Computed values

formula & symmetry & system & functional & remark & result \\
\hline
NiHgSi4 & P4/mmm & at 6 GPa & DFT-LDA & - & N(E) within ~0.2 eV of EF 0.415 states/eV per atom \\
S2Se2SnV & #156 & -1% biaxial strain in the (0001) plane & PBE+D3(BJ) & - & N(E) within ~0.2 eV of EF 0.331 states/eV per atom; spin polarization near the Fermi level 73.56 %; maximum local spin moment 1.176 μ_B; strain energy Es 1.984 meV atom⁻¹; ⟨σ∥⟩ (tension positive) -1.481 GPa \\
FeB-type SiTi & #62 & +1% uniaxial strain along [001] & TPSS & - & N(E) within ~0.2 eV of EF 0.306 states/eV per atom \\
CdCr6Ge & #200 & - & SCAN & - & N(E) within ~0.2 eV of EF 0.649 states/eV per atom \\
BaSrMgReO6 & F-43m & -1.5% uniaxial strain along [001] & PW91 & - & N(E) within ~0.2 eV of EF 0.389 states/eV per atom; spin polarization near the Fermi level 76.55 %; maximum local spin moment 0.653 μ_B \\
GaGe2SbTe5 & #156 & -1.5% biaxial strain in the (0001) plane & DFT-LDA & - & N(E) within ~0.2 eV of EF 0.333 states/eV per atom \\
TiPtPd2Si4 & Pm & -3% uniaxial strain along [010], other dimensions held & GGA-PBEsol & - & N(E) within ~0.2 eV of EF 0.568 states/eV per atom; strain energy Es 7.908 meV atom⁻¹; uniaxial stress (+ tensile, − compressive) -5.512 GPa \\
K2TaCl6 & Fm-3m & at 1 GPa & RPBE & - & N(E) within ~0.2 eV of EF 0.760 states/eV per atom \\
YSc & P-6m2 & +2.4% biaxial strain in the (0001) plane, other dimensions held & PBEsol+SOC & - & N(E) within ~0.2 eV of EF 1.971 states/eV per atom; average vF 2.413 10⁵ m/s \\
NbS2Te2W & #187 & +1.8% shear strain between [11-20] and [1-100] & DFT-LDA & - & N(E) within ~0.2 eV of EF 0.642 states/eV per atom \\
body-centered cubic W & - & - & RPBE & - & N(E) within ~0.2 eV of EF 0.453 states/eV per atom; average vF 8.231 10⁵ m/s \\
Co3RuSi4 & #146 & - & DFT-LDA & - & N(E) within ~0.2 eV of EF 0.730 states/eV per atom; maximum local spin moment 0.000 μ_B \\
AsB3Ga2N4 & #160 & +1.2% biaxial strain in the (0001) plane & PBE+D3(BJ) & - & N(E) within ~0.2 eV of EF 0.132 states/eV per atom; strain energy Es 4.189 meV atom⁻¹; ⟨σ∥⟩ (tension positive) 5.801 GPa \\
AlCZr2 MAX phase & - & - & r2SCAN meta-GGA & - & N(E) within ~0.2 eV of EF 0.295 states/eV per atom \\
CrSe4Ta & #187 & - & DFT-LDA & doubtful: a missing or small moment may come from starting with too little spin, or none & N(E) within ~0.2 eV of EF 0.474 states/eV per atom \\
Au2In3 & #12 & on the lattice of Cu2In3 & PBEsol+D3(BJ) & - & N(E) within ~0.2 eV of EF 0.330 states/eV per atom \\